{"formula": "an O vacancy with added 2 F near the interface of SiO2 on the polar faces of 4H-SiC (model 3)", "case": "0.8 Å into the amorphous SiO2 from interface 1, the Si face, (0001), of 4H-SiC against SiO2", "xc": "HSE06 hybrid DFT", "remark": "one site in one model; not checked against measurements", "ΔE_rxn of passivation by atom exchange with molecular F2 (< 0 if exothermic, mid-gap Fermi level in 4H-SiC) [eV]": -8.25, "passivation reaction energy (negative if exothermic) from 2 HF, releasing H2 (Fermi level at mid-gap of 4H-SiC) [eV]": -2.44}